Crystal	Space group	Method	B_0 [GPa]
Cs3KI4	Cmmm	PBEsol	10
InNi2La	P6_3/mmc	SevenNet-l3i5 (machine-learned potential)	73
Hf3WS4Se4	R3m	SevenNet-l3i5 (machine-learned potential)	39
PbAg8	I4/mmm	MACE-MPA-0 (machine-learned potential)	66